DFT results

formula	system	functional	remark	change in apparent activation energy relative to the clean surface, both measured from the gas phase [eV]
CH3CH2I* dissociation to CH3CHI* + H* on CH2CHCHCH2/Ru(0001) with 2.0 CH2CHCHCH2 species/nm²	surface cell area 1.02 nm²	r2SCAN+rVV10//rev-vdW-DF2	the same calculation in rev-vdW-DF2 missed its lab check on clean surfaces' barriers; only an estimate, as no saddle converged; the clean surface's value is doubtful; further bonds break past the saddle; the top lies below the separated reactants or products	0.75
WCl6* dissociation to WCl5* + Cl* over Cl-precovered (6.4 nm⁻²), Si-terminated tetragonal WSi2(112)	surface cell area 1.24 nm²	rev-vdW-DF2	this method missed its lab check on clean surfaces' barriers; the layer has a lower arrangement that the search missed; the barrier may be too high, as the path starts above the reactants' lowest state; the surface itself rearranges; the layer rearranges into a higher form than its reference, and a lower one may exist; may include a further rebuilding of the surface; it binds differently on the clean surface	1.92
H2O2* dissociation to 2 OH* on Ir(111) with 1.9 ethylcyclopentadienyl (EtCp) per nm²	surface cell area 1.61 nm²	optB88-vdW//rev-vdW-DF2	the same calculation in rev-vdW-DF2 missed its lab check on clean surfaces' barriers; it binds differently on the clean surface; the clean surface's cell may differ in width	-0.15
reaction AlH3(N(CH3)3)* → AlH3* + N(CH3)3* on Al-terminated RuAl(100) precovered with 2.5 Me-amd per nm²	1.61 nm² cell, Me-amd: N,N'-dimethylacetamidinate	r2SCAN+rVV10//rev-vdW-DF2	the same calculation in rev-vdW-DF2 missed its lab check on clean surfaces' barriers; only an estimate, as no saddle converged; the clean surface's cell may differ in width	0.31
reaction Ti(N(CH3)2)3(Cp)* → Ti(cyclo[CCHCHCHCH])(N(CH3)2)3* + H* on Si-terminated C54-TiSi2(111) precovered with 13.2 H per nm²	surface cell area 1.82 nm²	optB88-vdW//rev-vdW-DF2	the same calculation in rev-vdW-DF2 missed its lab check on clean surfaces' barriers; the layer has a lower arrangement that the search missed; the surface itself rearranges; counts from the reactant's rearranged layer; the top may be too high, as its layer is in a higher form than the reactant's; the search may have missed a lower arrangement of the layer; may include a further rebuilding of the surface; the clean surface was searched harder than the layer; it binds differently on the clean surface	0.59
the reaction AlH3(N(CH3)3)* → AlH3* + N(CH3)3* on Mo(110) precovered with 5.3 Br per nm²	1.12 nm² cell	rev-vdW-DF2	this method missed its lab check on clean surfaces' barriers; the layer rearranges into a higher form than its reference, and a lower one may exist; the clean surface was searched harder than the layer; only an estimate, as no saddle converged	1.03
formation of AlCl2* and Cl* from AlCl3* on the Al/Ir-terminated IrAl(110) slab at an initial coverage of 15.6 Ir* per nm²	surface cell area 1.02 nm²	optB88-vdW//rev-vdW-DF2	the same calculation in rev-vdW-DF2 missed its lab check on clean surfaces' barriers; the clean surface's value is doubtful	-0.26
reaction Cu(P(CH3)3)(Cp)* → Cu(P(CH3)3)* + (Cp)* on Al-terminated θ-CuAl2(001) precovered with 3.3 (Cp) per nm²	surface cell area 1.83 nm²	optB88-vdW//rev-vdW-DF2	the same calculation in rev-vdW-DF2 missed its lab check on clean surfaces' barriers; the barrier may be far too high, as the path may not begin at the reactant's lowest pose; the surface itself rearranges; the layer rearranges into a higher form than its reference, and a lower one may exist; the search may have missed a lower arrangement of the layer; it binds differently on the clean surface	1.28
SiHI2–H bond-breaking step SiH2I2* → SiHI2* + H* on Si-terminated CoSi2(111) with 0.7 iPr-dad nm⁻² preadsorbed	1.49 nm² cell, iPr-dad: 1,4-diisopropyl-1,4-diazabutadiene	r2SCAN+rVV10//rev-vdW-DF2	the same calculation in rev-vdW-DF2 missed its lab check on clean surfaces' barriers; the saddle is mainly another motion than the bond's breaking; the clean surface's cell may differ in width; the clean surface's value is doubtful	-0.12
splitting of surface-bound SiH3CH3 into adsorbed SiH2CH3 and one hydrogen adatom on the silicon-terminated (10-12) face of NbSi2 precovered with 5.2 iodine atoms per square nanometer	surface cell area 1.53 nm²	r2SCAN+rVV10//rev-vdW-DF2	the same calculation in rev-vdW-DF2 missed its lab check on clean surfaces' barriers; the surface itself rearranges; the layer rearranges into a higher form than its reference, and a lower one may exist; it binds differently on the clean surface	0.48
Si3H8* ⟶ SiH3SiHSiH3* + H* on a 6.3 nm⁻² Cl-precovered, Si-terminated PtSi(011) surface (b < a < c)	surface cell area 1.58 nm²	RPBE//rev-vdW-DF2	the surface itself rearranges; it binds differently on the clean surface	1.60
reaction TiCpCl3* → Ti(cyclo[CCHCHCHCH])Cl3* + H* on Al-terminated γ-TiAl(110) precovered with 5.8 C2H5 per nm²	surface cell area 1.37 nm²	r2SCAN+rVV10//rev-vdW-DF2	the same calculation in rev-vdW-DF2 missed its lab check on clean surfaces' barriers; the surface itself rearranges; may include a further rebuilding of the surface; the slab's lower magnetic state isn't used; it binds differently on the clean surface	2.05
elementary step Al(CH3)3* → Al(CH3)2* + CH3* on RhAl(110) (Al/Rh termination) precovered with 7.9 CH3 per nm²	surface cell area 1.01 nm²	RPBE//rev-vdW-DF2	the barrier may be too high, as the path starts above the reactants' lowest state; it binds differently on the clean surface; the clean surface's value is doubtful	3.58
ALD surface step Rh(CH2CHCH2)3* + O* → Rh(CH2CHCH2)2* + CH2CH(CH2)O* on Rh(211) with 7.9 nm⁻² of preadsorbed O	surface cell area 1.78 nm²	rev-vdW-DF2	this method missed its lab check on clean surfaces' barriers; the barrier may be far too high, as the path may not begin at the reactant's lowest pose; the surface itself rearranges; the layer rearranges into a higher form than its reference, and a lower one may exist; only an estimate, as no saddle converged; it binds differently on the clean surface; the clean surface's cell may differ in width; the clean surface's value is doubtful	4.42
cleavage of Si2H6* into SiH3SiH2* + H* on a tetragonal MoSi2(112) slab terminated by Si and pre-covered by 4.0 PF3 per nm²	surface cell area 1.24 nm²	r2SCAN+rVV10//rev-vdW-DF2	the same calculation in rev-vdW-DF2 missed its lab check on clean surfaces' barriers; the layer has a lower arrangement that the search missed; the surface itself rearranges; counts from the reactant's rearranged layer; the top may be too high, as its layer is in a higher form than the reactant's; the search may have missed a lower arrangement of the layer; it binds differently on the clean surface	-0.13
SiH2I2(ads) → SiH2I(ads) + I(ads) over I-precovered (5.1 per nm²) Co/Si-terminated CoSi(100)	surface cell area 1.17 nm²	rev-vdW-DF2	this method missed its lab check on clean surfaces' barriers; the layer rearranges into a higher form than its reference, and a lower one may exist; the search may have missed a lower arrangement of the layer; only an estimate, as no saddle converged; it binds differently on the clean surface	3.23
reaction Sc(acac)3* → Sc(acac)2* + acac* on Al/Sc-terminated Al3Sc(111) precovered with 15.3 Al per nm²	2.03 nm² cell, acac: acetylacetonate	rev-vdW-DF2	this method missed its lab check on clean surfaces' barriers; the barrier may be far too high, as the path may not begin at the reactant's lowest pose; the surface itself rearranges; DFT didn't follow the whole path; it binds differently on the clean surface	0.92
Si2H6* ⟶ SiH3SiH2* + H* on a 7.6 nm⁻² Si-precovered, Si-terminated IrSi(011) surface (b < a < c)	surface cell area 1.57 nm²	RPBE//rev-vdW-DF2	it binds differently on the clean surface	-0.14
SiHCl3* → SiCl3* + H* on the Si-terminated MnP-type RhSi(011) surface (b < a < c setting) with 12.6 Si nm⁻² preadsorbed	surface cell area 1.58 nm²	optB88-vdW//rev-vdW-DF2	the same calculation in rev-vdW-DF2 missed its lab check on clean surfaces' barriers; the search may have missed a lower arrangement of the layer; it binds differently on the clean surface	0.35
elementary step SiF4* → SiF3* + F* on RuSi(110) (CsCl structure, Ru/Si termination) precovered with 12.3 F nm⁻²	surface cell area 0.97 nm²	rev-vdW-DF2	this method missed its lab check on clean surfaces' barriers; the layer has a lower arrangement that the search missed; the surface itself rearranges; counts from the reactant's rearranged layer; may include a further rebuilding of the surface; it binds differently on the clean surface	1.07
reaction Ta(N(CH3)2)2* → Ta(N(CH3)2)* + N(CH3)2* on Al-terminated Al3Ta(110) precovered with 17.2 Al per nm²	surface cell area 1.4 nm²	rev-vdW-DF2	this method missed its lab check on clean surfaces' barriers; a lower path, on which other bonds change too, may exist; the clean surface was searched harder than the layer	0.04
reaction NiCp(NO)* → Ni(Cp)* + NO* on Al/Ni-terminated NiAl(110) precovered with 22.4 Ni per nm²	surface cell area 0.94 nm²	optB88-vdW//rev-vdW-DF2	the same calculation in rev-vdW-DF2 missed its lab check on clean surfaces' barriers; the surface itself rearranges; the layer rearranges into a higher form than its reference, and a lower one may exist; it binds differently on the clean surface	-1.65
the reaction SiH2Cl2* → SiHCl2* + H* on Si-terminated NiSi2(111) precovered with 15.6 Ni per nm²	1.15 nm² cell	RPBE//rev-vdW-DF2	it binds differently on the clean surface; the top lies below the separated reactants or products	-1.54
the reaction SiH2Cl2* → SiHCl2* + H* on Si-terminated TaSi2(10-12) precovered with 11.8 Si per nm²	1.53 nm² cell	r2SCAN+rVV10//rev-vdW-DF2	the same calculation in rev-vdW-DF2 missed its lab check on clean surfaces' barriers; it binds differently on the clean surface	1.15
splitting of surface-bound SiHCl3 into adsorbed SiCl3 and one hydrogen adatom on the silicon-terminated (110) face of Mo3Si precovered with 16.3 oxygen atoms per square nanometer	surface cell area 1.35 nm²	optB88-vdW//rev-vdW-DF2	the same calculation in rev-vdW-DF2 missed its lab check on clean surfaces' barriers; the surface itself rearranges; counts from the reactant's rearranged layer; the top may be too high, as its layer is in a higher form than the reactant's; the search may have missed a lower arrangement of the layer; may include a further rebuilding of the surface; only an estimate, as no saddle converged; it binds differently on the clean surface; the clean surface's value is doubtful	1.14